DFT results

- amorphous InGaZnO4 (cooled at 270 K/ps), O atom (neighbours Zn at 1.96 Å (which has 4 O), Zn at 2.02 Å (4 O), Zn at 2.06 Å (4 O), In at 2.22 Å (5 O)), defect-free, quenched sample 6: r2SCAN ΔSCF (remark: not checked against measurements; a learned potential made the glass) core-level O 1s binding-energy shift (relative to its element's mean in the defect-free film) 0.13 eV